Simulation summary

With r²SCAN, we obtain for TaVMn2 in Pmma a mean interband ε2 from 800 to 2500 nm of 33.